Simulation summary

Q: What does optB86b-vdW give for Ga<sub>2</sub>In<sub>2</sub>NAs<sub>3</sub> in Cm, No. 8 (remark: doubtful: it includes the strain energy of another functional's geometry)?
A: The formation energy is -0.15 eV per atom.

Task: estimate the HSE result for Ga2SiS in I-42d (remark: without LO-TO splitting).
Answer: highest zone-center phonon frequency 414 cm⁻¹